Simulation summary

r2SCAN run on Ba2PtCu [R3m] finished: enthalpy of formation = -0.49 eV atom⁻¹